GGA-PBE predicts that Ti2N2O (space group Cc) (biaxially strained by -2.4% in the (001) plane) (remark: doubtful) has an electron effective mass of 1.64 m_e.
rev-vdW-DF2 gives NbW2MoS8 (space group P3m1) (-1.5% biaxial strain parallel to (0001), zero out-of-plane strain) an electronic density of states near the Fermi level (within about 0.4 eV) of 0.208 states/eV per atom, an energy difference ΔE with respect to the unstrained lattice of 7.648 meV/atom and a mean in-plane normal stress in the tension-positive convention of -4.378 GPa.
LDA gives GeSnS3Se (space group P3m1) (biaxially strained by -3% in the (0001) plane) an average volume per atom of 20.2 Å^3/atom.
GGA-PBE gives InGa2BP4 (space group P3m1) an average volume per atom of 19.8 Å^3/atom.
optB88-vdW gives NbWTe4 (space group P-6m2) (remark: without LO-TO splitting) a highest optical phonon frequency at Γ of 245 cm⁻¹.
PBE+D3(BJ) predicts that WMoS3Se (space group P3m1) (biaxially strained by +0.8% in the (0001) plane) has a lattice parameter a of 3.208 Å, a unit-cell parameter c of 12.22 Å, a calculated density of 6.938 g/cm^3, an average distance from each atom to its closest neighbor of 2.431 Å, a minimum first-shell coordination distance d_min of Se of 2.531 Å and a d_max from Se to its first coordination shell of 2.531 Å.
rev-vdW-DF2 predicts that Al3B3N5P (space group P3m1) (remark: doubtful: the cell's symmetry or starting geometry may have kept it from a lower structure) has an average volume per atom of 12.2 Å^3/atom.
r2SCAN+D3(BJ) gives WMoS4 (space group Cm) (biaxially strained by -1.2% in the (100) plane) (remark: doubtful) an electron effective mass of 0.58 m_e.
r²SCAN gives B20 nickel monosilicide (space group P2_13) (remark: doubtful: it includes the strain energy of another functional's geometry) an E_f of -0.35 eV atom⁻¹. When NiSi (Pnma) is measured, the formation enthalpy is -20.5 kcal/mol (298 K).
PET-OMat-S (machine-learned potential) predicts that Al5InSb4As2 (space group Cm) has a Θ_D (elastic) of 281.5 K.
GW (G₀W₀@PBE) predicts that CaF2 (space group Pmc21) has a computed minimum direct energy gap of 10.42 eV. In experiments on CaF2 (fluorite, Fm-3m), the smallest direct gap is 11.7 eV (single crystal, Γ15-Γ1 interband transition, above exciton peak, reflection spectra).
r²SCAN gives BaSrSbCl (space group P4/mmm) a K_0 of 31 GPa.